Calculated properties

crystal; system; theory; remark; result
bare ruthenium(0001); "reaction [CH3S]* + HfCl4 → Cl* + [CH3S]HfCl3 at a full inhibitor layer of methanethiol (bound by MeSH → CH3S* + ½ H2; 6.3 per nm²), 1.57 nm² slab cell, gas phase at 10 Pa"; transition-state theory on r2SCAN+rVV10; "not checked against measurements; a higher saddle may lie on the way; from a constrained structure, not a true saddle; with estimated vibrations"; "Arrhenius activation energy E_a with the adsorbed state as initial state, T = 250 °C 0.68 eV; log10 of the forward prefactor in s⁻¹ at 250 °C, with the adsorbed state as the initial state 13.1; log10 of the first-order rate constant for reaction of the adsorbed species, in s⁻¹, at 250 °C 6.6; base-10 logarithm of the reactive sticking coefficient, 250 °C -8.6"
clean (111) surface of iridium; "surface Ir atom (bonded to H and 9 Ir, and to P of the adsorbate; 0.2 Å above the adsorbate-free surface's top heavy atom) beside reacted PH3 (split into PH2 (on Ir) and H (on Ir)), areal coverage of 0.98 per square nanometer"; RPBE ΔSCF on r2SCAN+rVV10 geometries; "its lab check passed, but had no case like this; other products may be lower"; "E_B(Ir 4f7/2) (E_F = 0, calibrated to one experimental line) 60.63 eV; Ir 4f7/2 core-level shift with respect to the substrate line -0.18 eV"
C2H6 on the bare p(2×2)-reconstructed Ge(100) surface with buckled dimers; molecular adsorption, coverage 0.78 nm⁻²; HSE06-D3//r2SCAN+rVV10; the same calculation in r2SCAN+rVV10 missed its lab check; E_ads (negative for stable adsorption) -0.35 eV
gaseous Ru(dmbd)(CO)3; name: tricarbonyl(2,3-dimethylbutadiene)ruthenium; binary-encounter-Bethe (BEB) theory on Hartree-Fock orbitals with an ωB97M-V threshold; "not checked against measurements; Hartree-Fock's electronic state may differ from DFT's"; "maximum total ionisation cross section by electron impact 26.4 Å²; electron energy at the peak of the ionisation cross section 83 eV"
silicon (Si); substitutional Ba; r2SCAN; this charge state isn't settled; "nearest-neighbour distance d_NN of Ba (neighbour: Si), charge +2 3.04 Å; off-center displacement of Ba (charge state +2) 0.88 Å"
vapor-phase MnH(CO) splitting into neutral MnH and CO fragments; -; CCSD(T)//ωB97X-D3(BJ); "not checked against measurements; spin-contaminated; a ground state's spin is unsure"; bond dissociation energy (BDE) at 0 K 0.49 eV
vacuum-separated ZrO2 (001) slab containing 6 cation planes and constructed from the non-centrosymmetric orthorhombic structure (space group Pca2_1); polar direction c, 27 Å² surface cell with 1 H⁺ attached to the negative face and 1 Cl⁻ to the positive face; r2SCAN on r2SCAN+rVV10 geometries; "not checked against measurements; rough, as the bare film leaves this phase"; HCl adsorption energy per pair of charges placed on the faces, relative to the clean slab (negative if exothermic) -1.564 eV
slab model of the monoclinic HfO2 (101) surface (P21/c, free-standing, 5 cation layers); bare surfaces; one-shot HSE06 on r2SCAN+rVV10 orbitals and geometries; "not checked against measurements; the k-mesh can miss a band edge"; "surface ionization potential on the side where the vacuum level lies higher 8.08 eV; lower of the two faces' vacuum levels minus the valence band edge energy 7.36 eV; electron affinity (EA) at the higher-vacuum-level face 2.32 eV; electron affinity (E_vac − E_C), lower-E_vac surface 1.60 eV; calculated energy gap (counting any surface states) 5.76 eV"
the reaction Si3H8* + I* → SiH3SiH2SiH2* + HI* on Si-terminated TiSi(210) (axes b < c < a); -; rev-vdW-DF2; -; "stretched Si-H bond length in the TS geometry (bond breaking) 2.34 Å; H···I distance in the TS geometry (bond making) 1.73 Å; ν_imag of the transition state (magnitude, slab frozen) 140 cm⁻¹; net charge on the adsorbate at the saddle point (Bader partitioning) -0.97 e; ZPE correction to the forward barrier -0.11 eV"
α-cristobalite SiO2(101) with 4.9 Q3 silanols (single Si-OH) per nm²; "reaction O-HfCl3* + N2H4 → O-HfCl2(NHNH2)* + HCl (co-reactant's ligand exchange; following O-H* + HfCl4 → O-HfCl3* + HCl; the grafted Hf is bonded to one O and one OH of the surface), surface cell area 1.63 nm²"; transition-state theory on HSE06-D3(BJ)//r2SCAN+rVV10; "r2SCAN+rVV10 missed its lab check on barriers; the products lie above the transition state; the saddle may be that of another motion"; "lg(r/s⁻¹) per free surface site, gas → TS, 1 Torr, 300 °C 0.6; lg(r/s⁻¹) per free surface site, gas → TS, 1 Torr, 400 °C 0.7; log10 of the rate constant in s⁻¹ from the adsorbed state at 100 °C -5.2; log10 of the rate constant in s⁻¹ from the adsorbed state at 200 °C -1.2; log10 of the rate constant in s⁻¹ from the adsorbed state at 300 °C 1.5; log10 of the rate constant in s⁻¹ from the adsorbed state at 400 °C 3.3"
reaction Hhfac* → hfac* + H* on Rh(111); Hhfac: hexafluoroacetylacetone (enol), hfac: hexafluoroacetylacetonate; RPBE//rev-vdW-DF2; -; apparent activation barrier, referenced to the gas-phase reactant 1.08 eV
O vacancy in the vicinity of the a-SiO2/a-Hf0.5Zr0.5O2 interface; at a depth of 2.7 Å in amorphous Hf0.5Zr0.5O2 from interface 1, with 2 Hf and 1 Zr nearest neighbors, E_F = E_VBM of a-Hf0.5Zr0.5O2, relative to molecular O2; HSE06; "one site in one model; includes a wider rearrangement of the stack; not converged with the cell's size; not checked against measurements"; defect formation energy E_f for q = +1 2.07 eV
O-for-N substitution at the (10-10) 180° domain wall of wurtzite-structure AlN; zigzag inversion domain boundary IDB*, +4% biaxial strain in the basal plane, charge state +1, one defect per 94 Å² of wall area, wall kept planar as it moves; LDA on r2SCAN+rVV10 geometries; not checked against measurements; barrier to domain-wall motion in the defect-free reference, same wall area 1.817 eV
P42/nmc tetragonal Hf0.5Zr0.5O2 containing 6.25% silicon on the metal sites; in-plane lattice fixed to the polar phase's (001) plane at 0% biaxial strain, most stable orientation of this phase, one Hf15Zr15Si2O64 special quasirandom structure; LDA; "not checked against measurements; the tetragonal cell is distorted, and is tetragonal only on average"; mean optical dielectric constant 5.19
single Zn atom inserted into an amorphous SiCN:H network with 21 at.% H; charge state q = 0, arithmetic mean over cells; r2SCAN; "the glass is a bond-switching model; the guest binds to a flaw of the glass in some cells"; "Q_Bader(Zn) at the initial minimum of the migration path 0.70 e; M_tot at the migration IS 0 μ_B; Zn nearest-neighbor distance before migration 1.85 Å; deformation energy of the glass, initial site of the hop 1.75 eV"
gas-phase reaction SnMe(NMe2)3 → SnMe(NMe2)2 + NMe2; -; a collision-limit estimate on r2SCAN-D4//PBE0-D3(BJ); not checked against measurements; "upper limit of log10 k∞ (k∞ in s⁻¹) at 200 °C -2.0; upper limit of log10 k∞ (k∞ in s⁻¹) at 300 °C 1.9; upper limit of log10 k∞ (k∞ in s⁻¹) at 400 °C 4.7"